Relaxed structures from a DFT study of interstitial O near the interface of amorphous HfO2 on amorphous InGaZnO4

They can include metastable forms and reference structures, such as a clean host or a free molecule. Learned potentials proposed many of the starting structures, and made any amorphous part.

A periodic cell (Ga40Hf80In40O321Zn40, charge +1, net moment 1 μB), relaxed in HSE06:
521
Lattice="11 11 0 -11 11 0 0 0 26.3517" pbc="T T T"
O -4.961 8.42 0.096
O 6.087 8.47 0.125
O -3.14 12.086 0.067
O 7.917 12.175 0.104
In 1.773 9.376 0.187
In -9.295 9.306 0.255
O 4.378 16.735 0.379
O 4.337 5.83 0.458
O -5.819 11.097 0.459
O 4.973 11.173 0.551
Ga 0.886 4.339 0.698
O -7.572 8.28 0.652
Ga 0.83 15.356 0.684
O 3.482 8.405 0.766
O -0.681 16.567 0.831
In -1.344 2.139 0.937
O -0.544 5.697 0.911
Zn 5.097 13.088 0.932
In -1.463 13.151 0.879
Zn -5.77 13.026 0.999
O 0.171 8.095 1.109
O 0.185 18.926 1.14
Zn 6.912 7.371 1.534
O -3.384 9.78 1.512
O 7.674 9.896 1.49
O -3.786 5.473 1.645
Zn -4.015 7.555 1.609
O -3.831 16.376 1.651
In -6.155 9.565 1.791
In -1.309 9.6 1.81
In 5.064 9.613 1.835
O 1.004 10.273 1.946
In -9.117 12.02 1.889
O 1.82 16.392 1.924
In -1.324 20.449 1.864
O 0.713 21.274 1.867
O 0.73 2.809 1.956
O 1.84 5.339 1.984
In 1.762 12.136 2.02
O 0.635 13.874 1.969
Zn -3.721 11.604 2.069
Zn 7.335 11.752 2.058
Ga -1.996 5.547 2.217
In 3.594 6.673 2.229
O 3.521 13.141 2.222
O -7.366 13.159 2.195
Ga -2.017 16.507 2.194
In 3.66 17.595 2.15
O -2.201 7.487 2.326
O -2.298 18.444 2.285
Ga 0.583 6.74 2.359
O -4.421 13.404 2.436
O 6.308 13.436 2.466
Ga 0.677 17.772 2.508
O -1.752 3.713 2.587
O -1.658 11.737 2.558
O -1.844 14.645 2.662
O -5.656 7.765 2.792
O 5.356 7.769 2.796
O -7.79 10.456 2.779
O 9.231 12.007 2.765
Zn 2.99 3.803 2.889
Zn 2.915 14.848 2.905
Zn -4.844 15.233 2.897
Zn 6.25 15.313 2.882
O 1.901 7.758 3.115
O 2.022 18.823 3.123
O 5.966 10.935 3.341
O 4.507 15.935 3.339
O -5.163 10.841 3.378
O 4.497 4.949 3.473
O 3.327 10.14 3.499
O -0.548 5.934 3.627
Ga -9.301 9.615 3.569
O -0.589 16.945 3.592
Ga 1.324 9.431 3.68
Zn -6.761 11.944 3.693
Zn 4.853 12.642 3.662
In 0.147 3.884 3.766
In 0.021 14.869 3.796
O -0.658 9.305 3.886
Zn -2.96 13.53 3.923
O -0.796 20.254 3.918
Zn 8.419 13.505 3.988
O -9.776 11.547 4.104
O 1.158 11.636 4.144
O -3.356 5.997 4.501
In -1.909 7.595 4.506
O 3.665 10.903 4.494
O 1.886 15.097 4.532
O -3.399 16.994 4.544
In -1.966 18.589 4.53
O 2.021 3.989 4.576
In 10.209 11.284 4.61
In -0.892 11.427 4.585
In -5.26 7.138 4.758
In 5.73 7.217 4.773
Ga -4.213 10.352 4.837
Ga 6.833 10.416 4.851
O 3.613 6.861 4.965
O -3.736 8.632 4.964
O 7.218 8.669 5.014
O 3.666 17.684 5.018
O -4.322 14.313 5.101
O 7.035 14.27 5.067
O -0.753 2.656 5.168
O -2.901 11.7 5.189
O 4.09 13.535 5.233
O -0.878 13.646 5.189
O 8.232 11.592 5.319
O -8.901 9.38 5.415
O -7.274 12.645 5.399
O 1.777 9.257 5.526
In 3.617 4.86 5.561
In 3.657 15.624 5.557
Ga -3.661 4.849 5.908
Ga -3.803 15.855 5.933
In 1.858 11.447 6.097
In -8.969 11.55 6.1
Zn -5.629 13.142 6.121
Ga 2.98 18.925 6.123
Ga 2.924 7.977 6.205
Zn 5.624 13.309 6.194
O -5.319 5.546 6.32
O 5.589 5.679 6.329
O -5.04 11.04 6.342
O 5.922 11.169 6.285
O -1.121 7.457 6.455
O -0.187 10.738 6.488
O -1.115 18.466 6.457
O -0.015 21.689 6.511
O -6.26 8.411 6.706
O 4.681 8.503 6.712
Zn 0.287 8.74 6.84
Zn 0.366 19.743 6.789
Ga -0.327 3.021 6.936
Ga -0.392 14.024 6.937
Ga -3.308 11.943 7.083
Ga 7.808 11.943 7.132
O 0.102 4.733 7.424
O -2.634 4.88 7.439
Ga 4.865 10.185 7.422
O 0.035 15.729 7.445
O -2.711 15.888 7.416
O 1.782 18.411 7.398
O 1.813 7.38 7.511
Ga -6.139 10.074 7.476
O 1.025 1.883 7.594
O 3.309 4.466 7.57
Ga -1.205 6.057 7.604
O 3.095 10.721 7.636
O 0.99 12.883 7.555
O 3.258 15.494 7.614
Ga -1.263 17.07 7.597
Zn -5.462 6.896 7.729
O -7.87 10.658 7.714
O -4.555 13.21 7.722
O -1.75 2.142 7.779
Zn 5.504 7.025 7.756
O -1.837 13.147 7.76
O 6.571 13.199 7.801
Zn 1.756 5.548 8.149
O -2.588 10.572 8.074
O 8.483 10.562 8.122
Zn 1.724 16.588 8.088
In -0.666 11.375 8.452
In 10.428 11.356 8.457
O -3.838 7.262 8.701
O 7.15 7.295 8.703
O 0.565 9.529 8.81
In -3.221 14.437 8.931
O 0.582 20.504 8.858
In -3.152 3.444 8.978
O -5.276 10.368 9.044
O 5.732 10.409 8.991
Zn 2.046 13.253 9.112
Zn 2.04 2.226 9.169
Ga 2.356 9.983 9.228
Ga 4.212 4.512 9.265
O 4.485 6.423 9.265
O -0.744 6.652 9.337
In -3.467 9.166 9.274
In 7.53 9.195 9.296
Ga -8.636 9.956 9.271
Ga 4.187 15.512 9.276
O 4.508 17.402 9.283
O -0.784 17.651 9.338
Zn -5.51 12.348 9.457
Zn 5.533 12.363 9.486
O 3.952 13.652 9.541
O -7.061 13.661 9.561
O -7.376 8.866 10.019
O 3.614 8.899 9.985
O -4.909 15.475 9.998
O 6.118 15.452 10.024
O 2.401 5.36 10.128
Ga -0.109 8.317 10.066
O 2.38 16.389 10.133
Ga -0.126 19.305 10.087
O 2.132 11.457 10.234
O -8.842 11.44 10.281
O -3.844 12.947 10.293
O 7.199 12.938 10.339
O -0.886 0.893 10.41
O -0.934 11.903 10.404
Ga 3.137 7.12 10.533
O -1.944 3.947 10.62
In -4.679 6.567 10.556
In 6.307 6.592 10.556
O -1.735 9.004 10.587
O -2.031 14.949 10.618
Ga 3.144 18.108 10.565
O -1.747 20.003 10.621
Ga -1.366 5.682 10.802
Ga -1.405 16.671 10.791
O 1.366 13.737 10.908
O 1.368 2.725 10.954
O 1.385 7.894 11.059
O -4.524 8.752 11.099
O 6.442 8.772 11.087
Ga -6.098 9.809 11.111
Ga 4.87 9.814 11.122
O 1.372 18.885 11.08
O -5.965 11.634 11.308
O 5.01 11.634 11.3
In -2.698 11.669 11.381
In 8.368 11.66 11.405
Zn 0.642 11.623 11.541
In 3.367 12.83 11.546
Ga 1.704 4.377 11.649
O -2.827 6.417 11.614
Zn -10.335 11.603 11.575
In -7.607 12.825 11.578
Ga 1.688 15.383 11.631
O -2.849 17.427 11.619
Zn 6.759 14.328 11.729
Zn -4.234 14.36 11.7
O 0.011 5.209 11.916
O -6.458 6.715 11.887
O 4.526 6.721 11.864
O -0.029 16.178 11.903
O 3.486 14.895 12.138
O 3.486 3.893 12.175
In -1.135 3.239 12.498
In -2.43 8.437 12.533
In -1.166 14.238 12.484
O 0.3 9.957 12.552
In -2.415 19.437 12.562
O 0.279 20.943 12.576
O -6.781 9.391 12.788
O 4.198 9.386 12.797
Ga 4.45 5.219 12.892
O -3.082 13.167 12.899
O 7.946 13.165 12.921
Ga 4.449 16.2 12.893
Ga 1.047 8.328 12.952
O -2.904 10.498 13.016
O 8.085 10.494 13.036
Ga 1.043 19.317 12.962
O -0.221 1.56 13.203
O -0.225 12.572 13.182
O -4.827 15.528 13.153
O 6.176 15.516 13.166
O -0.617 7.487 13.339
O -8.363 12.008 13.321
O 2.63 12.018 13.301
O 2.003 6.708 13.449
O 1.999 17.693 13.45
O -0.619 18.47 13.351
Zn -5.488 8.233 13.488
Zn 5.52 8.27 13.511
O 1.159 3.911 13.599
O 1.174 14.914 13.579
Zn -3.25 5.795 13.719
Zn -3.261 16.794 13.719
O -3.776 7.628 13.831
O 7.22 7.634 13.839
Zn -0.723 10.726 13.937
O -1.612 4.617 13.994
Zn 10.287 10.72 13.972
O -1.62 15.608 13.996
Hf 0.228 5.735 14.123
Zn -7.731 10.313 14.148
Zn 3.248 10.33 14.146
Hf 0.222 16.718 14.124
Hf 1.439 2.116 14.47
Hf 1.435 13.12 14.459
Hf -3.574 11.976 14.637
Hf 7.435 11.973 14.646
O 4.254 5.527 14.716
O 1.836 8.86 14.744
O 4.249 16.508 14.717
O 1.84 19.851 14.742
O -5.34 13.267 15.092
O 5.666 13.261 15.091
Hf 2.985 7.152 15.265
O -6.288 8.202 15.324
O 4.716 8.213 15.341
Hf 2.982 18.136 15.263
O -2.026 10.897 15.383
O 8.976 10.894 15.404
Hf -5.341 15.245 15.412
Hf 5.669 15.24 15.404
O -10.326 11.317 15.52
O 0.671 11.321 15.506
O -3.657 5.202 15.679
O -4.909 10.838 15.723
O 6.093 10.833 15.731
O -2.556 13.364 15.716
O 8.452 13.366 15.727
O -3.661 16.194 15.672
O 1.649 5.675 15.821
O -8.113 13.618 15.846
O 2.881 13.615 15.84
O 1.643 16.662 15.823
O 0.118 2.793 15.942
O -0.795 6.022 15.908
O 0.108 13.799 15.928
O -0.799 17.014 15.907
O -7.648 10.735 16.052
O 3.345 10.744 16.052
Hf -1.813 4.282 16.196
Hf -1.821 15.278 16.197
Hf -6.475 12.259 16.529
Hf 4.527 12.261 16.529
Hf -0.984 1.166 16.582
Hf -0.987 12.165 16.565
Hf -9.685 9.733 16.712
Hf 1.315 9.742 16.712
Hf -5.16 9.04 16.766
Hf 5.847 9.042 16.785
O -3.482 8.056 16.928
O 7.521 8.051 16.944
O 2.405 7.863 17.137
O -0.19 8.265 17.133
O 2.403 18.858 17.133
O -0.194 19.262 17.134
O 5.391 15.296 17.34
Hf 0.601 6.416 17.436
O -5.612 15.305 17.35
Hf 0.594 17.409 17.436
Hf 1.763 3.354 17.475
Hf 1.764 14.353 17.47
O -0.117 4.346 17.649
O -0.119 15.34 17.651
O -0.513 10.61 17.809
O 10.482 10.605 17.823
O -5.9 7.418 17.911
O 5.1 7.418 17.93
O -2.687 4.625 17.964
O -5.148 12.486 18.042
O 5.854 12.476 18.044
O -2.692 15.63 17.966
Hf -4.252 6.112 18.149
Hf -1.955 8.762 18.128
Hf -1.953 19.76 18.142
Hf -4.255 17.114 18.171
O -1.663 1.981 18.303
O -8.742 10.269 18.348
O -1.66 12.984 18.289
O -7.529 13.288 18.259
O 3.477 13.286 18.253
O 2.262 10.262 18.354
O 2.103 5.15 18.549
O -5.897 9.935 18.504
O 5.105 9.932 18.52
O 2.101 16.15 18.542
O -3.035 10.409 18.554
O 7.963 10.404 18.571
O 1.035 1.987 18.657
O 1.042 12.981 18.651
Hf -7.45 8.509 19.001
Hf 3.551 8.51 19.017
Hf 5.22 14.219 19.146
O -2.869 7.191 19.191
Hf -5.79 14.221 19.157
O -2.875 18.196 19.213
Hf -1.17 3.779 19.3
O -0.403 6.14 19.319
Hf -1.172 14.777 19.3
O -0.409 17.141 19.319
Hf -1.321 11.418 19.631
Hf 9.673 11.417 19.643
O -5.155 5.297 19.697
O 1.678 7.777 19.69
Hf -4.686 11.262 19.733
Hf 6.315 11.259 19.747
Hf 2.562 11.847 19.674
Hf -8.44 11.851 19.676
O -5.154 16.294 19.721
O 1.673 18.778 19.681
O -1.014 8.966 19.965
O -1.016 19.967 19.979
O -4.165 13.522 20.172
O 6.836 13.509 20.174
Hf 1.379 5.772 20.365
O -6.442 12.287 20.368
O 4.559 12.279 20.369
Hf 1.381 16.772 20.358
O -2.353 4.78 20.544
O -2.353 15.783 20.547
O -6.736 7.606 20.646
O -8.006 9.929 20.605
O 3.006 9.931 20.615
O -10.476 11.179 20.612
O 0.528 11.172 20.607
O -1.292 2.2 20.746
O 0.424 4.04 20.722
O 4.266 7.605 20.671
O -1.275 13.192 20.73
O 0.426 15.039 20.715
O -6.827 14.842 20.807
O 4.171 14.835 20.78
Hf -1.74 6.699 20.898
O -2.892 11.183 20.908
O 8.111 11.18 20.928
Hf -1.741 17.697 20.912
Hf 0.805 9.128 21.02
Hf 0.815 20.129 21.015
O -5.013 9.933 21.422
O 5.995 9.931 21.448
O -8.725 13.005 21.378
O 2.279 12.992 21.385
Hf 4.661 5.734 21.599
Hf 4.678 16.729 21.575
Hf -3.475 3.557 21.733
O 0.165 7.043 21.739
Hf -3.5 14.586 21.729
O 0.164 18.038 21.74
O -3.089 7.845 21.846
Hf 0.384 2.242 21.858
Hf 0.388 13.244 21.858
O -3.083 18.841 21.876
O 2.542 5.937 21.986
O 2.548 16.944 21.967
Hf -6.812 9.233 22.233
O -4.483 5.225 22.275
Hf 4.188 9.242 22.254
Hf -6.883 13.337 22.323
Hf 4.131 13.341 22.308
O -4.506 16.241 22.307
Hf -3.104 9.79 22.369
Hf 7.911 9.788 22.389
O 2.08 8.705 22.596
O -0.947 9.566 22.577
O 2.076 19.7 22.593
O -0.935 20.573 22.584
O -6.957 11.233 22.83
O -2.046 5.667 22.851
O 4.067 11.237 22.854
O 6.167 13.435 22.896
O -4.844 13.452 22.893
O -2.061 16.655 22.866
O -5.913 7.406 23.066
O 5.083 7.428 23.114
O -2.273 2.894 23.226
O 4.135 4.299 23.233
O -2.279 13.898 23.19
O 4.15 15.297 23.186
Hf 1.538 6.981 23.431
Hf 1.531 17.972 23.424
O 0.607 0.828 23.451
O 0.406 3.399 23.515
Hf -3.749 6.754 23.543
O 0.583 11.833 23.46
O 0.408 14.403 23.505
Hf -3.766 17.754 23.568
O -2.501 11.158 24.001
O -3.761 8.801 24.096
O 7.249 8.797 24.119
O 8.51 11.118 24.061
Hf -1.311 4.444 24.303
O -7.768 13.095 24.285
O 3.252 13.142 24.287
Hf -1.293 15.405 24.292
Hf -0.617 10.436 24.363
Hf -0.575 21.422 24.367
O -7.039 9.274 24.482
O 3.919 9.296 24.54
Hf -3.654 12.974 24.524
O 0.101 6.05 24.583
O -4.896 11.338 24.572
Hf 7.318 13.049 24.586
O 0.095 17.021 24.576
O 2.952 6.402 24.714
O 6.116 11.362 24.701
O 2.951 17.343 24.673
O -5.106 5.887 24.851
O 5.867 5.887 24.916
O 0.617 8.67 24.882
Hf -6.895 11.239 24.859
Hf 4.104 11.27 24.883
O 0.624 19.634 24.896
Hf 1.201 2.091 24.98
Hf 1.199 13.052 25.01
Hf 3.954 15.38 25.142
Hf 3.998 4.426 25.188
O -2.496 6.437 25.243
Hf -6.423 7.436 25.285
O -2.535 17.408 25.257
Hf 4.573 7.478 25.351
O -2.815 3.713 25.501
O -2.771 14.607 25.526
O 5.536 14.133 25.731
Hf -0.833 7.324 25.829
Hf -3.758 10.042 25.775
Hf 7.36 10.06 25.767
O -5.479 14.144 25.79
Hf -0.845 18.255 25.847
O -0.189 0.835 25.92
O -0.285 3.391 25.924
O -1.715 9.292 25.886
O -0.281 14.32 25.898
O -1.66 20.254 25.9
O 2.26 3.712 25.984
O -0.214 11.782 25.957
O 2.231 14.697 26.004
O -8.628 11.361 26.125
O 2.331 11.424 26.07
Zn -4.199 4.869 26.216
Zn -4.156 15.779 26.194
